MgGe4O9 (No. 5) by r2SCAN+rVV10 → calculated band-gap energy 3.46 eV
Nb2Pd3 (Immm) by DFT-r2SCAN → lattice constant a 2.792 angstrom, cell parameter along the b axis 3.996 angstrom, c-axis length 14.21 angstrom, mass per unit volume 10.58 g/cm^3, average nearest-neighbor distance ⟨d_NN⟩ 2.771 angstrom
molybdenum phosphide (MoP) (No. 225) by DFT-r2SCAN → electronic DOS in a window of about ±0.2 eV centered on the Fermi energy 1.211 states/eV per atom, mean magnitude of the group velocity on the Fermi surface 3.929 10⁵ m/s, ΔE relative to the WC-type structure 709.4 meV/atom
NH4At (No. 44), ε_biax = +1% in the (001) plane by DFT-PBEsol (remark: without LO-TO splitting) → highest optical phonon frequency at Γ 3266 cm-1
SrLuZn2Si2 (No. 164) by DFT-r2SCAN → phonon-induced electrical resistivity parallel to the basal plane at 300 K 34.21 μΩ·cm, phonon-limited resistivity along the c axis at 300 K 270.6 μΩ·cm, electron-phonon coupling constant λ 0.389, average distance an electron travels between collisions at 300 K 4.699 nm
AlB2-type hafnium diboride, ε_biax = +1.5% in the (10-10) plane by DFT-r2SCAN (remark: without LO-TO splitting) → highest optical phonon frequency at Γ 820 cm-1
SrLaAgS3 (No. 12) by DFT-PBEsol (remark: doubtful) → static dielectric constant ε_0 16.3
bismuth niobate (BiNbO4) (No. 15), under biaxial strain of +2% in the (001) plane, other dimensions fixed by DFT-HSE06 → average nearest-neighbor distance ⟨d_NN⟩ 1.968 angstrom, shortest Bi–neighbor distance in the first coordination shell 2.410 angstrom, longest Bi–neighbour distance in the first coordination sphere 2.590 angstrom